First-principles data

Calculations on a Si atom (bonded to 4 Si at 2.32 to 2.34 Å; 2.8 Å from the defect's centre; 7.7 Å into the Si from the interface) at interstitial H (charge +1; 8.1 Å into the Si from the interface) in a stack of SiO2 on (001) silicon under 1.5% in-plane biaxial compression with PBEsol ΔSCF on HSE06 geometries (remark: atoms' shifts narrowly missed their lab check; one small model of the interface; the frozen core made Si's shifts 12% too large in test molecules) yield a Si 2p CLS vs. the same atom with the defect absent of 0.32 eV, an initial-state part of the defect-induced Si 2p BE shift (same atom, with vs. without the defect) of 0.34 eV and a core-hole screening contribution to the Si 2p shift with respect to the same atom in the absence of the defect of -0.02 eV.